With r2SCAN+rVV10, we obtain for AuCuDy2Sr2Te6 (P2_1/m, #11) (remark: 4f moments left out) a total magnetic moment per atom of 0.00 μ_B/atom.
With r2SCAN+rVV10, we obtain for Be3TeSe2 (Imm2, #44) a total magnetic moment per atom of 0.00 μ_B/atom.
With DFT (LDA), we obtain for PdMgS2 (C2/m, #12) a total magnetic moment per atom of 0.00 μ_B/atom.
With DFT-HSE06, we obtain for Ti3Mg2Bi4PbO15 (R3c, #161) a total magnetic moment per atom of 0.00 μ_B/atom.